First-principles data

With Boltzmann transport at a constant relaxation time (r2SCAN's bands fitted to HSE06's, with spin-orbit coupling), we obtain for hexagonal lithium peroxide (space group P6$_{3}$/mmc) a peak thermoelectric power factor (PF) for electrons at 600 K with a constant relaxation time of 10 fs of 20.8 μW/(cm K²), a doping-optimised n-type power factor along the most favourable axis at 600 K for a 10 fs scattering time of 49.3 μW/(cm K²), a maximum p-type power factor at 600 K (τ = 10 fs) of 52.8 μW/(cm K²), a maximum p-type power factor along the best axis at 600 K (τ = 10 fs) of 54.0 μW/(cm K²), a conductivity mass for n-type doping of 10²¹ cm⁻³ at 600 K of 1.02 mₑ and an n-type Seebeck coefficient S (CRTA, n = 10²¹ cm⁻³, T = 600 K) of -83 μV/K. Calculations on rutile SnO2 (space group P42/mnm) (temperature: 600, doping: 21) with r2SCAN with spin-orbit coupling yield a peak thermoelectric power factor (PF) for electrons at 600 K with a constant relaxation time of 10 fs of 5.4 μW/(cm K²), a doping-optimised n-type power factor along the most favourable axis at 600 K for a 10 fs scattering time of 6.1 μW/(cm K²), a conductivity mass for p-type doping of 10²¹ cm⁻³ at 600 K of 2.17 mₑ, a maximum p-type power factor at 600 K (τ = 10 fs) of 13.5 μW/(cm K²) and a maximum p-type power factor along the best axis at 600 K (τ = 10 fs) of 14.3 μW/(cm K²). With Boltzmann transport at a constant relaxation time (r2SCAN's bands fitted to HSE06's, with spin-orbit coupling), we obtain for cinnabar cadmium telluride a peak thermoelectric power factor (PF) for electrons at 600 K with a constant relaxation time of 10 fs of 3.1 μW/(cm K²), a doping-optimised n-type power factor along the most favourable axis at 600 K for a 10 fs scattering time of 3.4 μW/(cm K²), a maximum p-type power factor at 600 K (τ = 10 fs) of 18.5 μW/(cm K²), a maximum p-type power factor along the best axis at 600 K (τ = 10 fs) of 33.0 μW/(cm K²), a conductivity mass for p-type doping of 10²¹ cm⁻³ at 600 K of 0.70 mₑ and a thermopower at 600 K for hole doping of 10²¹ cm⁻³ within the constant scattering time approximation of 40 μV/K. Calculations on trigonal Mg$_{5}$CdS$_{6}$ (space group P31m) (temperature: 600, bands: hse06, doping: 21) with Boltzmann transport at a constant relaxation time (r2SCAN's bands fitted to HSE06's, with spin-orbit coupling) yield a peak thermoelectric power factor (PF) for electrons at 600 K with a constant relaxation time of 10 fs of 5.8 μW/(cm K²), a doping-optimised n-type power factor along the most favourable axis at 600 K for a 10 fs scattering time of 5.9 μW/(cm K²), a peak σS² along the most favorable axis relative to σS² along the least favorable axis at equal n-type doping (600 K) of 1.0, a thermopower at 600 K for hole doping of 10²¹ cm⁻³ within the constant scattering time approximation of 166.4 μV/K, a conductivity mass for p-type doping of 10²¹ cm⁻³ at 600 K of 2.38 mₑ and a complexity factor N$_{v}$*K* for p-type doping of 10²¹ carriers/cm³ at 600 K of 1.8. With Boltzmann transport at a constant relaxation time (r2SCAN's bands fitted to HSE06's, with spin-orbit coupling), we obtain for tetragonal Mg$_{2}$CdZnS$_{4}$ (space group I-42m) a peak thermoelectric power factor (PF) for electrons at 600 K with a constant relaxation time of 10 fs of 5.4 μW/(cm K²), a doping-optimised n-type power factor along the most favourable axis at 600 K for a 10 fs scattering time of 5.6 μW/(cm K²), a maximum p-type power factor at 600 K (τ = 10 fs) of 55.5 μW/(cm K²), a maximum p-type power factor along the best axis at 600 K (τ = 10 fs) of 57.9 μW/(cm K²), a conductivity mass for p-type doping of 10²¹ cm⁻³ at 600 K of 1.27 mₑ and a thermopower at 600 K for hole doping of 10²¹ cm⁻³ within the constant scattering time approximation of 158.3 μV/K. With Boltzmann transport at a constant relaxation time (r2SCAN's bands fitted to HSE06's, with spin-orbit coupling), we obtain for CdSe (space group P3221) (temperature: 600, bands: hse06, doping: 21) a peak thermoelectric power factor (PF) for electrons at 600 K with a constant relaxation time of 10 fs of 3.4 μW/(cm K²), a doping-optimised n-type power factor along the most favourable axis at 600 K for a 10 fs scattering time of 3.6 μW/(cm K²), a peak σS² along the most favorable axis relative to σS² along the least favorable axis at equal n-type doping (600 K) of 1.1, a thermopower at 600 K for hole doping of 10²¹ cm⁻³ within the constant scattering time approximation of 82 μV/K, a conductivity mass for p-type doping of 10²¹ cm⁻³ at 600 K of 0.88 mₑ and a complexity factor N$_{v}$*K* for p-type doping of 10²¹ carriers/cm³ at 600 K of 2.1.